{"compound": "Y3SnN2", "space_group": "P63/mmc, No. 194", "system": "(10-12) face", "method": "r²SCAN+rVV10", "E_vac − E_F [eV]": 3.13}
{"compound": "PrRuSi", "space_group": "P4/nmm, No. 129", "system": "(001) face", "method": "r2SCAN meta-GGA", "E_vac − E_F [eV]": 2.50}
{"compound": "γ′-Ni3Al", "space_group": "Pm-3m, No. 221", "method": "r2SCAN meta-GGA", "spin polarization P of the electric current (P < 0 for minority spin) [%]": 4, "minimum plasma frequency over all directions [eV]": 4.49, "maximum directional plasma frequency ω_p,max [eV]": 4.49, "resistivity–mean free path product [10⁻¹⁶ Ω m²]": 11.6, "resistivity times electron mean free path along the axis where the product is smallest [10⁻¹⁶ Ω m²]": 11.6, "ρλ along the worst axis [10⁻¹⁶ Ω m²]": 11.6}
{"compound": "beta-Al2TiO5", "method": "an optimally tuned hybrid", "theoretical band gap [eV]": 5.77}